| Crystal | Case | Method | Remark | Result |
|---|---|---|---|---|
| C on O's site with added H near the interface of amorphous SiO2 on amorphous InGaZnO4 | 1.7 Å into the amorphous InGaZnO4 from interface 1 | HISS | one site in one model; includes a wider rearrangement of the stack; an unsure charge correction; its depth differs with its charge; the passivant doesn't stay bonded at the defect; a nearby site is lower; a lower state of another sort isn't counted; not checked against measurements | binding energy E$_{b}$ referenced to an isolated H atom, positive for a bound state, for the Fermi level at the valence band maximum of amorphous InGaZnO$_{4}$ 6.06 eV; hydrogen binding energy (positive when bound, relative to the free atom) for a midgap Fermi level in amorphous InGaZnO$_{4}$ 4.28 eV |
| V_O with added H near the a-HfO$_{2}$/a-In$_{2}$O$_{3}$ interface | d$_{int}$ = 0.0 Å (in a-HfO$_{2}$, from interface #1) | DFT-HSE06 | one site in one model; the defect moves or rebonds away from this site; a lower structure may be missing; the passivant doesn't stay bonded at the defect; its depth differs with its charge; not checked against measurements | binding energy E$_{b}$ referenced to an isolated H atom, positive for a bound state, for the Fermi level at the valence band maximum of amorphous In$_{2}$O$_{3}$ 5.22 eV; hydrogen binding energy (positive when bound, relative to the free atom) for a midgap Fermi level in amorphous In$_{2}$O$_{3}$ 4.20 eV; energy released on binding a free H atom, with the Fermi level at the conduction-band minimum of amorphous In$_{2}$O$_{3}$ 3.18 eV |
| N on O's site with added H near the interface of amorphous Al2O3 on β-Ga2O3(-201) | 1.1 Å on the β-Ga$_{2}$O$_{3}$ side of interface 1 | DFT-HSE06 | one site in one model; the passivant doesn't stay bonded at the defect; includes a wider rearrangement of the stack; not checked against measurements | binding energy (positive if bound) relative to a free H atom (Fermi level at the VBM of β-Ga2O3) 5.93 eV |
| Ti_Ga with added H near the a-HfO$_{2}$/a-InGaZnO$_{4}$ interface | d$_{int}$ = 2.9 Å (in a-InGaZnO$_{4}$, from interface #1) | DFT-HSE06 | one site in one model; not checked against measurements | binding energy E$_{b}$ referenced to an isolated H atom, positive for a bound state, for the Fermi level at the valence band maximum of amorphous InGaZnO$_{4}$ 5.21 eV; hydrogen binding energy (positive when bound, relative to the free atom) for a midgap Fermi level in amorphous InGaZnO$_{4}$ 3.90 eV; energy released on binding a free H atom, with the Fermi level at the conduction-band minimum of amorphous InGaZnO$_{4}$ 2.58 eV |
| V_O with added H near the a-Al$_{2}$O$_{3}$/a-SiO$_{2}$ interface | d$_{int}$ = 0.5 Å (in a-SiO$_{2}$, from interface #1) | HISS | one site in one model; an unsure charge correction; not checked against measurements | E$_{b}$(H) at constant q = +1 (vs. free H atom, E$_{b}$ > 0 means bound) 4.75 eV; hydrogen binding energy (positive when bound, relative to the free atom) for a midgap Fermi level in amorphous Al$_{2}$O$_{3}$ 3.63 eV |
| an O vacancy with added H near the interface of amorphous ZrO2 on amorphous Al2O3 | 5.2 Å into the amorphous Al2O3 from interface 1 | HISS | one site in one model; includes a wider rearrangement of the stack; not checked against measurements | E$_{b}$(H) at constant q = +1 (vs. free H atom, E$_{b}$ > 0 means bound) 4.51 eV |
| C_O with added H near the a-Al$_{2}$O$_{3}$/a-InGaZn$_{4}$O$_{7}$ interface | d$_{int}$ = 0.3 Å (in a-Al$_{2}$O$_{3}$, from interface #1) | HISS | one site in one model; not checked against measurements | E$_{b}$(H) at constant q = +1 (vs. free H atom, E$_{b}$ > 0 means bound) 3.18 eV; E$_{b}$(H) at constant q = 0 (vs. free H atom, E$_{b}$ > 0 means bound) 2.46 eV; E$_{b}$(H) at constant q = -1 (vs. free H atom, E$_{b}$ > 0 means bound) 3.87 eV |
| N_O with added H near the a-Al$_{2}$O$_{3}$/a-InGaZnO$_{4}$ interface | d$_{int}$ = 2.5 Å (in a-InGaZnO$_{4}$, from interface #1) | HISS | one site in one model; includes a wider rearrangement of the stack; the passivant doesn't stay bonded at the defect; not checked against measurements | E$_{b}$(H) at constant q = +5 (vs. free H atom, E$_{b}$ > 0 means bound) 3.39 eV |
| Si-site Au complexed with H in the vicinity of the Si(001)–SiO$_{2}$ interface | Si side of interface 1, d = 3.6 Å | DFT-r2SCAN | one site in one model; not checked against measurements | hydrogen binding energy referenced to the free atom for a Fermi level at the silicon conduction band edge (positive when bound) 2.15 eV |
| Ga-site vacancy with H added, near the interface of Si$_{3}$N$_{4}$ on the polar faces of Al$_{0.25}$Ga$_{0.75}$N | interface 1: metal-face Al$_{0.25}$Ga$_{0.75}$N(0001)/Si$_{3}$N$_{4}$, 3.2 Å into Al$_{0.25}$Ga$_{0.75}$N | DFT-HSE06 | one site in one model; the defect moves or rebonds away from this site; includes a wider rearrangement of the stack; not checked against measurements | E$_{b}$(H) at constant q = +4 (vs. free H atom, E$_{b}$ > 0 means bound) 4.65 eV; E$_{b}$(H) at constant q = +3 (vs. free H atom, E$_{b}$ > 0 means bound) 4.01 eV; E$_{b}$(H) at constant q = +2 (vs. free H atom, E$_{b}$ > 0 means bound) 4.56 eV; energy gain upon attaching an isolated hydrogen atom with the electron chemical potential at the VBM of Al$_{0.25}$Ga$_{0.75}$N 4.65 eV |
| Ga vacancy with added H near the interface of Al$_{2}$SiO$_{5}$ on GaN(0001) | 3.5 Å deep in GaN, interface 1, Ga-face (0001) GaN/Al$_{2}$SiO$_{5}$ | DFT-HSE06 | one site in one model; the defect moves or rebonds away from this site; includes a wider rearrangement of the stack; an unsure charge correction; not checked against measurements | E$_{b}$(H) at constant q = +4 (vs. free H atom, E$_{b}$ > 0 means bound) 3.82 eV; E$_{b}$(H) at constant q = +3 (vs. free H atom, E$_{b}$ > 0 means bound) 3.94 eV; energy gain upon attaching an isolated hydrogen atom with the electron chemical potential at the VBM of GaN 3.82 eV; binding energy relative to an isolated H atom with the Fermi level at midgap of GaN (positive = bound) 3.92 eV |
| Si-site S complexed with H in the vicinity of the Si(001)–Si$_{3}$N$_{4}$ interface | Si side of interface 1, d = 3.3 Å | DFT-HSE06 | one site in one model; includes a wider rearrangement of the stack; not checked against measurements | E$_{b}$(H) at constant q = 0 (vs. free H atom, E$_{b}$ > 0 means bound) 3.01 eV; hydrogen binding energy referenced to the free atom for a Fermi level at the silicon conduction band edge (positive when bound) 3.24 eV |
| H-containing As vacancy near the interface of Al$_{2}$O$_{3}$ on an Ga-terminated GaAs(001) surface | 1.7 Å into GaAs from interface 1 (cation-terminated top (001) face of GaAs, in contact with Al$_{2}$O$_{3}$) | HISS | one site in one model; the defect moves or rebonds away from this site; includes a wider rearrangement of the stack; its depth differs with its charge; not checked against measurements | E$_{b}$(H) at constant q = -2 (vs. free H atom, E$_{b}$ > 0 means bound) 3.24 eV |
| nitrogen-vacancy–hydrogen complex near the interface of Si$_{3}$N$_{4}$-capped polar GaN | 5.1 Å from the Ga-face GaN (0001) interface (interface 1) into the amorphous Si$_{3}$N$_{4}$ | DFT-r2SCAN | one site in one model; includes a wider rearrangement of the stack; the carrier is trapped on other atoms nearby; the passivant doesn't stay bonded at the defect; its rebonding leaves an atom further out short of a bond; its depth differs with its charge; not checked against measurements | E$_{b}$(H) at constant q = +2 (vs. free H atom, E$_{b}$ > 0 means bound) 4.64 eV |
| O DB (two Hf backbonds) + H near the a-HfO$_{2}$/ML-WS$_{2}$ interface | d$_{int}$ = 1.4 Å (in a-HfO$_{2}$, from interface #2) | HISS | one site in one model; a lower structure may be missing; not checked against measurements | E$_{b}$(H) at constant q = 0 (vs. free H atom, E$_{b}$ > 0 means bound) 5.39 eV; passivation energy relative to a free H atom (positive for binding), E$_{F}$ at the valence-band edge of monolayer WS$_{2}$ 5.39 eV; binding energy (positive if bound) relative to a free H atom, Fermi level at mid-gap of monolayer WS$_{2}$ 4.39 eV; atomic H binding energy (positive if bound), E$_{F}$ at the CBM of single-layer WS$_{2}$ 3.31 eV |
| N on O's site with added H near the interface of amorphous SiO2 on β-Ga2O3(-201) | 3.1 Å on the β-Ga$_{2}$O$_{3}$ side of interface 1 | DFT-r2SCAN | one site in one model; not checked against measurements | E$_{b}$(H) at constant q = 0 (vs. free H atom, E$_{b}$ > 0 means bound) 4.36 eV; binding energy (positive if bound) relative to a free H atom (Fermi level at mid-gap of β-Ga2O3) 3.78 eV; binding energy (positive if bound) relative to a free H atom (Fermi level at the CBM of β-Ga2O3) 2.27 eV |
| Ga dangling bond (backed by three N) after H addition, near the HfO$_{2}$/GaN(0001) interface | 0.7 Å deep in GaN, interface 1, Ga-face (0001) GaN/HfO$_{2}$ | DFT-HSE06 | one site in one model; a lower structure may be missing; not checked against measurements | binding energy relative to an isolated H atom with the Fermi level at midgap of GaN (positive = bound) 2.21 eV; energy gain on capture of a neutral H atom from vacuum (Fermi level at the GaN conduction-band minimum, positive if exothermic) 3.48 eV |
| B on Si's site with added H near the interface of Si4O5N2 on Si(001) | 1.1 Å into the Si from interface 1 | DFT-HSE06 | one site in one model; not checked against measurements | E$_{b}$(H) at constant q = 0 (vs. free H atom, E$_{b}$ > 0 means bound) 3.45 eV; energy required to remove H as a free atom with E$_{F}$ at the top of the Si valence band 2.66 eV; dissociation energy to release a free H atom with the Fermi level at midgap of Si (positive if bound) 3.22 eV; hydrogen binding energy referenced to the free atom for a Fermi level at the silicon conduction band edge (positive when bound) 2.77 eV |
| N on Si's site with added H near the interface of SiO2 on Si0.75Ge0.25(001) strained to Si | d$_{int}$ = 3.8 Å (in Si$_{0.75}$Ge$_{0.25}$, from interface #1) | HISS | one site in one model; not checked against measurements | E$_{b}$(H) at constant q = -1 (vs. free H atom, E$_{b}$ > 0 means bound) 2.36 eV |
| V_O with added H near the a-Hf$_{0.5}$Zr$_{0.5}$O$_{2}$/a-SiO$_{2}$ interface | d$_{int}$ = 0.3 Å (in a-Hf$_{0.5}$Zr$_{0.5}$O$_{2}$, from interface #1) | DFT-r2SCAN | one site in one model; a lower structure may be missing; the passivant doesn't stay bonded at the defect; includes a wider rearrangement of the stack; not checked against measurements | E$_{b}$(H) at constant q = +2 (vs. free H atom, E$_{b}$ > 0 means bound) 0.26 eV; binding energy E$_{b}$ referenced to an isolated H atom, positive for a bound state, for the Fermi level at the valence band maximum of amorphous Hf$_{0.5}$Zr$_{0.5}$O$_{2}$ 4.38 eV |